WAs₂ (No. 36) was studied in r²SCAN, where its formation energy equals -0.02 eV per atom.
Ti₂AlC MAX phase (No. 194) was studied in GGA-PBEsol, where its a equals 3.037 Å and its c-axis lattice parameter equals 13.64 Å. Experiment gives it a = 3.04, c = 13.6 Å (MAX phase).
Within r²SCAN, zinc incorporated on the aluminum sublattice (site 1 of 5) in GaAl₅P₄As₂ (No. 156) (5% Zn-doped) is found to have an a of 3.909 Å, a c-axis lattice parameter of 19.27 Å, a mean dopant–neighbour distance over the 4 closest atoms of 2.416 Å and a relative change in mean atomic volume of -0.124 %.
a Mg₂Si₃O₈(110) slab (No. 12) (slab thickness = 14.2 Å) was studied in r²SCAN, where its valence band maximum below the vacuum level equals 7.67 eV.
Titanium incorporated on the zirconium sublattice in ZrNi₂Si₂ (No. 139) (1 of 5 replaced) was studied in AM05 (remark: doubtful: it includes the strain energy of another functional's geometry), where its substitution energy E_sub equals 1.09 eV.
Within MACE-MPA-0 (machine-learned potential), TiSe2O6 (P21/c) is found to have a formation energy of -1.69 eV per atom.
A sheet of HfZrTiS6 (Cm) (1 layer) was studied in PET-OMat-S+D3(BJ) (machine-learned potential), where its formation energy equals -1.48 eV per atom.
a cubic BAs(110) slab (No. 216) (slab thickness = 6.8 Å) was studied in DFT-LDA, where its theoretical Eg equals 0.41 eV. As measured, BAs (cubic, F-43m) has a band gap of 2.1 eV (single crystal, (110) face, approximate, interior of cleaved surface, p-type, possible tip-induced band bending, scanning tunnelling spectroscopy).
Within WC, BaPt₂Al₂ (No. 139) is found to have an electronic density of states near the Fermi level (within about 0.4 eV) of 0.505 states/eV per atom.
Within r²SCAN, potassium incorporated on the strontium sublattice in layered perovskite Sr₂TiO₄ (1 of 10 replaced) is found to have an a of 3.897 Å, a c-axis lattice parameter of 12.62 Å, a mean dopant–neighbour distance over the 9 closest atoms of 2.781 Å and a relative change in mean atomic volume of 0.664 %.
A neutral vacant oxygen site (site 2 of 7) in MgCdZn₅O₇ (No. 160) (supercell size: 42 atoms, reference: pure elements) was studied in GGA-PBEsol, where its formation enthalpy equals 3.85 eV.
MgCrGaS₄ (No. 74) was studied in r²SCAN+rVV10, where its largest local magnetic moment (spin contribution) equals 2.874 Bohr magnetons.
Within HSE, a neutral vacant oxygen site in BaRuPtO₆ (No. 149) (supercell size: 27 atoms, reference: pure elements) (remark: doubtful: it includes the strain energy of another functional's geometry) is found to have a formation enthalpy of 1.12 eV.
Within r²SCAN, carbon incorporated on the oxygen sublattice (next to 2 Cu) in Sr₂CuO₃ (No. 71) (6.67% C-doped) is found to have an a of 3.565 Å, a cell parameter along the b axis of 3.874 Å, a c-axis lattice parameter of 12.73 Å, a mean dopant–neighbour distance over the 2 closest atoms of 1.848 Å and a relative change in mean atomic volume of 1.264 %.
The (10-10) surface of Zr3RhPd2Al3 (P-62m) (6.2 Å film) was studied in BEEF-vdW (remark: doubtful), where its electronic density of states near the Fermi level (within about 0.2 eV) equals 1.118 states/eV per atom.
A (101) slab of Sr₂YCu₃O₆ (roughly 11 angstroms thick, using the ordered phase's crystallographic axes, outermost copper atoms replaced by zinc) was studied in HSE, where its electronic density of states near the Fermi level (within about 0.2 eV) equals 0.081 states/eV per atom.
Within BEEF-vdW, a Ru₂PtAg(112̄0) slab (No. 160) (slab thickness = 6.8 Å) is found to have an electronic density of states near the Fermi level (within about 0.2 eV) of 1.231 states/eV per atom.
Within HSE, an Ag₃Sn(100) slab (No. 44) (slab thickness = 4.7 Å) (remark: doubtful: it includes the strain energy of another functional's geometry) is found to have a surface formation energy of 0.65 J/m^2.
A neutral hydrogen interstitial defect in michenerite (PdBiTe) (supercell size: 24 atoms, reference: pure elements) was studied in HSE (remark: doubtful: it includes the strain energy of another functional's geometry), where its formation enthalpy equals 0.60 eV.
Within GGA-PBEsol, an Au₂Cu₂Sn(100) slab (No. 127) (slab thickness = 3.5 Å) is found to have a workfunction of 4.54 eV.
LaAg₂Zn (No. 166) was studied in GGA-PBEsol, where its bulk modulus equals 71 GPa.
a MnPt₃Cu(001) slab (No. 63) (slab thickness = 7.7 Å) was studied in r²SCAN+rVV10 (remark: not the ground state), where its electronic density of states near the Fermi level (within about 0.2 eV) equals 0.635 states/eV per atom, its spin polarisation near the Fermi level equals 13.49 % and its largest local magnetic moment (spin contribution) equals 4.354 Bohr magnetons.
a PbSnS₂(010) slab (No. 12) (slab thickness = 4.1 Å) was studied in HSE06+BSE, where its binding energy of the lowest Q = 0 exciton equals 0.875 eV and its excitation energy of the lowest-lying bright excitonic state equals 1.571 eV.
Sb₃AsTe₃ (No. 6) was studied in rev-vdW-DF2, where its density equals 6.371 g/cc, its average distance from each atom to its closest neighbor equals 2.928 Å, its a equals 7.355 Å, its cell parameter along the b axis equals 4.271 Å, its c-axis lattice parameter equals 13.89 Å and its lattice parameter β (conventional cell) equals 100.5 °.